Computed values

Zr2Co2In [P4/mbm] by r2SCAN → enthalpy of formation -0.3 eV atom⁻¹
negatively charged NV center in cubic SiC strained by (−2%, +2%, −2%) by our DFT code (PBE, 216 sites) → axial zero-field splitting 969.6 MHz, rhombic zero-field splitting parameter E 7.27 MHz, C-13 Fermi contact constant A<sub>FC</sub> at C1 58.7 MHz, dipolar part b of the ¹³C hyperfine tensor at C1 21.3 MHz
TlMgP<sub>3</sub>O<sub>9</sub> [P-6c2, No. 188] by r2SCAN → energy gain upon hole self-trapping 0.74 eV, self-trapped hole (STH) level above E<sub>v</sub> 1.98 eV
SrZnSi [P6<sub>3</sub>/mmc, No. 194] by r2SCAN → magnetic moment 0.0 μ_B/atom
TiN gate on 1.4 nm HfO<sub>2</sub> with a 0.5 nm SiO<sub>2</sub> interfacial layer, 2 N in the oxygen plane and 2 Sc in the plane of contact by our DFT code (LDA) → threshold gate voltage -0.194 V, log₁₀ J<sub>g</sub> 0.904 A/cm², sheet carrier concentration in the channel 19.0 10¹²/cm², EWF 4.00 eV, work of separation (WoS) 7.50 J/m²
ScCuPb [P6<sub>3</sub>mc, No. 186], (10-12) slab by r2SCAN → r2SCAN-calculated energy of nondissociative adsorption of CH<sub>4</sub> -0.22 eV
Sr3H2(BH4)2F2 [P-1] by r2SCAN → V/N 11 Å3/atom
CsBO<sub>2</sub> [C2, No. 5], (100) slab by r2SCAN+rVV10 → surface energy σ 0.0 J/m²
TiPtH [P4/nmm] by r2SCAN → V/N 11 Å3/atom
olivine LiInGeO<sub>4</sub> by r2SCAN+rVV10 → D<sub>calc</sub> 5.31 g cm⁻³, ΔE vs. competing phases 8 meV atom⁻¹, cohesive energy 4.84 eV atom⁻¹
HgCl2 [Pnma], (210) surface by r2SCAN+rVV10 → VBM depth below vacuum (semi-local functional) 7.96 eV, E<sub>vac</sub> − E<sub>CBM</sub> (semilocal DFT) 4.67 eV
Ca3Cu2Si2 [P-3m1] by r2SCAN → magnetic moment 0.0 μ_B/atom
SrNiGa<sub>2</sub> [Cmcm, No. 63] by r2SCAN → magnetic moment 0.0 μ_B/atom
Ge: germanium with 2 C added and 3 Ge removed, structure b8252f by our DFT code (PBEsol) → energy relative to the starting structure -0.18 eV
ZnAl<sub>2</sub>Se<sub>3</sub>S [R-3m, No. 166] by r2SCAN+rVV10 → calculated band gap 2.1 eV
BaAuBi [P-6m2, No. 187], (0001) slab by r2SCAN+rVV10 → surface energy σ 0.8 J/m²
ZnPoO<sub>3</sub> [R3c, No. 161] by r2SCAN+D4 → V/N 13 Å3/atom
Ce<sub>3</sub>Ni<sub>2</sub>B<sub>2</sub>N<sub>3</sub> [I4/mmm, No. 139] by r2SCAN → enthalpy of formation -1.2 eV atom⁻¹
TeOBr<sub>2</sub> [P2<sub>1</sub>/m, No. 11] by r2SCAN+rVV10 → enthalpy of formation -0.6 eV atom⁻¹
HfZn [Pm-3m] by r2SCAN → magnetic moment 0.0 μ_B/atom
BaZnBr<sub>4</sub> [I4<sub>1</sub>/a, No. 88] by r2SCAN → V/N 33 Å3/atom
F–Si(O)–Si–SH dimer by VASP (PBE, half hole) → Si 2p XPS shift of the right-hand atom 0.37 eV
BaMnCuP<sub>2</sub> [I-4m2, No. 119] by r2SCAN+rVV10 → ΔE vs. competing phases 6 meV atom⁻¹
La<sub>2</sub>RuPt [Pm-3m, No. 221] by r2SCAN → magnetic moment 0.0 μ_B/atom